Simulation summary

TaMnGe (P-62m), (10-10) facet, d_slab = 22.2 Å; r²SCAN; net magnetic moment: 0.97 μB/atom
CuMgP2O7 (C2/c); B1WC; net magnetic moment: 0.09 μB/atom